1. Al1 N1, phosphorus atom occupying a nitrogen lattice site, spin magnetic moments of 1 and 0 μB in charge states +3 and +2, respectively: hybrid DFT (HSE06) (remark: the same atoms are lower as another defect; such values missed their lab check) E(q = +3, Req of q = +2) − E(q = +3, Req of q = +3) 0.77 eV, Huang–Rhys factor S for relaxation in charge state +3 from the geometry of charge state +2 13, effective phonon energy ħΩ in charge state +3, along the +3/+2 configuration coordinate 51 meV, E(q = +2, Req of q = +3) − E(q = +2, Req of q = +2) 0.87 eV, Huang–Rhys factor S for relaxation in charge state +2 from the geometry of charge state +3 14, effective phonon energy ħΩ in charge state +2, along the +3/+2 configuration coordinate 56 meV
2. tetragonal O4 Si1 Zr1 (space group I41/amd), nitrogen atom occupying an oxygen lattice site paired with a nitrogen atom occupying an oxygen lattice site, charge -1, spin 1/2, about C1 symmetry, nucleus: O with 1 Si at 1.63 Å and 2 Zr at 2.13 to 2.26 Å, 2.81 Å from the atom with the most spin: r2SCAN on HSE06 geometries (remark: this charge is never the stable one; the sign means little, as η is near 1) ¹⁷O nuclear quadrupole coupling e²Qq/h -2.45 MHz
3. one Rh atom filling a single Ti vacancy 0.4 Å beneath the Si/Ti-terminated (210) facet of TiSi, axes labelled so that b < c < a: r2SCAN+rVV10 on rescaled rev-vdW-DF2 geometries (remark: the same calculation in rev-vdW-DF2 missed its lab check on pure metals) formation energy of substitutional Rh on the Ti site (referenced to the elemental solids) -0.02 eV, energy of the impurity at this site relative to the same kind of site 5.1 Å deep (negative means more stable here) -1.32 eV
4. amorphous In-Ga-O with In:Ga = 1:5, Ga atom (bonded to 4 O; 3.86 Å from the defect) at an O vacancy with one H 2.9 Å away (charge -1; as H on metal; the missing O was bonded to 4 Ga; the metals nearest to the vacant site are Ga at 1.4 Å, Ga at 1.5 Å, Ga at 2.4 Å, Ga at 3.5 Å and Ga at 3.8 Å): HSE06 on r2SCAN geometries (remark: such values missed their lab check; a learned potential made the glass; metals trap two of the electrons, and in HSE06 such forms are almost never as stable as charge +1) ⁷¹Ga quadrupolar coupling constant C_Q 14.1 MHz
5. reaction Ir(CH2CHCHCH2)(Cp)* + O* → Ir(CH2CHCHCH2)* + cyclo[CH(O)CHCHCHCH]* on Ir(111) precovered with 7.4 O per nm², A = 1.61 nm²: optB88-vdW//rev-vdW-DF2 (remark: the same calculation in rev-vdW-DF2 missed its lab check on clean surfaces' barriers; the barrier may be too high, as the path starts above the reactants' lowest state; the path may rise further; only an estimate, as no saddle converged) Ea relative to separately adsorbed reactants 2.35 eV
6. cubic Ga1 P1 (space group F-43m), Ga PKA, [0.34 0.92 -1] knock-on in a 144-atom cell at 0 K, 4-fold coordinated by P, launched 49° from the vector to a bonded neighbour, initial line of flight passing 1.0 Å from the Ga atom 3.7 Å ahead: r2SCAN molecular dynamics max. PKA displacement (E_PKA = 6.91 eV) 2.25 angstrom, max. PKA displacement (E_PKA = 8.29 eV) 2.55 angstrom, max. PKA displacement (E_PKA = 9.95 eV) 2.94 angstrom, max. PKA displacement (E_PKA = 10.9 eV) 3.23 angstrom, max. PKA displacement (E_PKA = 11.9 eV) 4.58 angstrom
7. non-crystalline ZrF4, reaction ZrI* + F* + SiI4(g) → ZrI2* + SiFI3(g) at a top Zr atom (originally bonded to 6 F), cell area 1.39 nm²: HSE06-D3(BJ)//r2SCAN+rVV10 (remark: not checked against measurements; one site of one small amorphous model) reaction energy of ligand uptake 0.04 eV
8. Ga1 N1, rhenium atom occupying a gallium lattice site, charge +3, spin 1/2, about Cs symmetry, nucleus: Ga with 4 N at 1.91 to 2.09 Å, 3.29 Å from the atom with the most spin: DD-PBE0 on HSE06 geometries e²qQ/h for ⁶⁹Ga 48.7 MHz, spin-up minus spin-down electron count in the atom's Voronoi cell 0.002 electrons
9. orthorhombic Ni2 Si1 (space group Pnma), yttrium atom occupying a nickel lattice site, most favorable crystallographically distinct site, rich conditions limited only by the pure elements or spontaneous vacancies, no other intermetallics or compounds included: DFT (r2SCAN) (remark: not checked against measurements) heat of solution of bulk yttrium at the Ni-rich limit 2.16 eV, heat of solution of bulk yttrium at the Si-rich limit 1.37 eV
10. ordered Hf0.5Zr0.5O2 (space group P-1), chromium in an interstitial position, ordered alloy: r2SCAN with HSE06 band edges (remark: a lower state may be missing; an unsure finite-size correction; such peaks were too low in GaN) PL peak position for radiative electron capture by the +3 charge state 1.63 eV
11. Ba-doped polar orthorhombic Hf0.5Zr0.5O2 (Pca2₁) with Ba on 6.25% of cation sites and charge-compensating vacancies on 3.12% of O sites, (111)-oriented film at -2% epitaxial strain, biaxial, one Hf15Zr15Ba2O62 special quasirandom structure, uniform switching through the Pbcm phase, oxygen ions passing through the cation planes: HSE06 on r2SCAN+rVV10 geometries (remark: not checked against measurements) transition-state energy for polarization switching, relative to the initial polar state 126.8 meV per formula unit
12. 6-atom cobalt cluster on the α-cristobalite SiO2(101) surface functionalized with 4.9 NH2 groups per nm², most stable configuration found, no reaction with the surface: HSE06+D3(BJ)//r2SCAN+rVV10 (remark: the same calculation in r2SCAN+rVV10 missed its lab check; may include a change of the surface itself; the program warned about an electronic state; the surface is metastable, as it has a lower form) energy gain per atom on clustering of isolated adatoms (positive if clustering is favourable) 0.96 eV, per-atom atomization energy of the supported cluster, to free atoms and the bare surface 1.87 eV
13. amorphous In-Ga-Zn oxide (In:Ga:Zn = 4:1:1), Ga atom (bonded to 4 O at 1.80 to 1.96 Å), defect-free, quenched sample 6: HSE06 on r2SCAN geometries (remark: such values missed their lab check; a learned potential made the glass) ⁷¹Ga quadrupolar coupling constant C_Q 28.4 MHz
14. cubic Al1 Ni1 (space group Pm-3m), vanadium atom occupying a nickel lattice site: DFT (r2SCAN) Bader charge on V 0.02 e, μ(V) 2.02 μ_B, Ω_rel 6.5 Å3, shortest vanadium-aluminum distance 2.56 angstrom, shortest vanadium-nickel distance 2.83 angstrom
15. oxidative addition reaction Rh(Me-amd)(CO)(g) + SiH2Cl2(g) → RhH(Me-amd)(SiHCl2)(CO)(g), Me-amd: N,N'-dimethylacetamidinate: PBE0-D3(BJ)//ωB97X-D3(BJ) (remark: the same calculation in ωB97M-V missed its lab check on transition metals' reaction enthalpies) 298 K reaction enthalpy -189.0 kJ/mol
16. clean GaAs(110) surface, C atom (bonded to 3 H and Al; one of 2 alike) of intact adsorbed AlMe2(OiPr), adsorbate coverage of 0.74 per nm²: PBEsol ΔSCF on r2SCAN+rVV10 geometries (remark: its lab check passed, but had no case like this) binding energy Eb of the carbon 1s level with respect to the vacuum level of the surface without adsorbates (calibrated to one measured line) 288.29 eV